3C-SiC [F-43m], Ca on Si's site, charge +1, 3 unpaired electrons
functional: r2SCAN + T-matrix
remark: not checked against measurements; the defect's scattering is probably a little low; a weak resonance can come from the cell's size; leaves out scattering by the defect's spin or reorientation
ν_res for phonon scattering: 2.3 THz

C [#227], substitutional Ti (Ti_{C}), neutral
functional: PBEsol (partly with r2SCAN force constants) + T-matrix
remark: not checked against measurements; from a small supercell, whose images affect the defect strongly
ν_res for phonon scattering: 7.7 THz

c-BP, Sb dopant on a B site (Sb_{B}), charge +2
functional: HSE06 (partly with r2SCAN force constants) + T-matrix
remark: not checked against measurements; from a small supercell, whose images affect the defect strongly
ν_res for phonon scattering: 3.8 THz

zinc-blende GeSi [F-43m], Au on Ge's site, ordered model, charge -1
functional: r2SCAN + T-matrix
remark: not checked against measurements; rough, as its electronic state depends on the k-points; the real, disordered material conducts heat much less well; sensitive to a small gap between the defect's levels
ν_res for phonon scattering: 1.6 THz

corundum (Al2O3), Se dopant on an O site (Se_{O}), neutral
functional: r2SCAN + T-matrix
remark: not checked against measurements
ν_res for phonon scattering: 4.1 THz

diamond cubic Si [#227], substitutional Br (Br_{Si}), charge +1
functional: PBEsol (partly with r2SCAN force constants) + T-matrix
remark: not checked against measurements; rough, as its electronic state depends on the k-points
ν_res for phonon scattering: 2.0 THz

zinc-blende InP, Sb dopant on a P site (Sb_{P}), neutral
functional: r2SCAN + T-matrix
remark: not checked against measurements
ν_res for phonon scattering: 1.5 THz

c-BN, Fe dopant on a B site (Fe_{B}), charge +1
functional: PBEsol (partly with r2SCAN force constants) + T-matrix
remark: not checked against measurements; the defect's scattering is probably a little low; a weak resonance can come from the cell's size; from a small supercell, whose images affect the defect strongly
ν_res for phonon scattering: 7.5 THz